Computed values

Q: What does r2SCAN on HSE06 geometries give for a Ca-for-Zr substitution paired with a Si-for-Zr substitution (CaZr–SiZr) in monoclinic zirconium dioxide (space group #14) (charge -1, spin 1/2, about C1 symmetry, nucleus: Zr with 7 O at 2.07 to 2.26 Å, 2.26 Å from the atom with the most spin) (remark: this charge is never the stable one; the isotropic part lacks core polarization; in a test radical the isotropic part was over 25% off the all-electron value)?
A: The ⁹¹Zr anisotropic hyperfine coupling constant b (A∥ = a + 2b) is -0.39 MHz.